DFT results

formula  symmetry  system  lab value  method  remark  surface energy per unit area [J m⁻²]
Bi2InTl  Pmma  (100)-oriented surface, 7.2 Å thick film  -  r²SCAN  doubtful: it includes the strain energy of another functional's geometry  0.28
AsAuGaP  R3m  (11-20)-oriented surface, 5.8 Å thick film  -  PBE  -  0.39
GaIn3Sb4  Cm  (010)-oriented surface, 11.6 Å thick film  -  r²SCAN  doubtful: it includes the strain energy of another functional's geometry  0.45
AsGa2P  P-4m2  (100)-oriented surface, 5.9 Å thick film  -  PBEsol  -  0.82
MgO3Zn2  Immm  (001)-oriented surface, 9.0 Å thick film  -  rigid-ion Morse (force field)  -  1.98
Ge2NbSi2Ti  C2  (100)-oriented surface, 6.4 Å thick film  -  r²SCAN  doubtful: it includes the strain energy of another functional's geometry  1.80
NiPd  R-3m  (11-20)-oriented surface, 4.0 Å thick film  -  PBE  -  1.72
AlInO3  R3c  (11-20)-oriented surface, 7.8 Å thick film  -  PBE+D3(BJ)  doubtful: it includes the strain energy of another functional's geometry  1.57
Pb3Sn  P63/mmc  (0001) surface, 5.6 Å film  -  PBE  doubtful: it includes the strain energy of another functional's geometry  0.19
MoTi  Cmmm  (100)-oriented surface, 7.9 Å thick film  -  PET-OMat-S (machine-learned potential)  -  2.27
Cd2SSe  P4/mmm  (110) surface, 11.1 Å film  -  LDA  doubtful: it includes the strain energy of another functional's geometry  0.43
Ag3H4LiPd2  Amm2  (010)-oriented surface, 4.6 Å thick film  -  PBE  -  0.51
orthorhombic tridymite (O2Si)  C222_1  (110)-oriented surface, 13.2 Å thick film  O2Si (amorphous): mean surface energy = 0.259 J/m² (296 K, surface enthalpy, dried precipitated silica gel, heat of solution calorimetry)  PBE+D3(BJ)  doubtful: it includes the strain energy of another functional's geometry  1.85
BCr  Cmcm  (001)-oriented surface, 4.3 Å thick film  -  rev-vdW-DF2  doubtful: it includes the strain energy of another functional's geometry  4.24
CuNi  C2/m  (001)-oriented surface, 16.8 Å thick film  -  EAM (force field)  -  2.70
CdPbS2  R-3m  (10-10)-oriented surface, 6.9 Å thick film  -  PET-MAD-S 1.6 (machine-learned potential)  -  0.49